First-principles data

| Crystal | Space group | Theory | Elastic constant C44 [GPa] | Poisson's ratio (Hill average) | Vickers hardness (empirical estimate) [GPa] | Longitudinal speed of sound in a polycrystal [km/s] | Transverse speed of sound in a polycrystal [km/s] | Elastic Debye temperature [K] |
|---|---|---|---|---|---|---|---|---|
| AlGa3N4 | P-43m | DFT-PBEsol | 156.3 | 0.262 | 16.31 | 7.851 | 4.456 | 660.3 |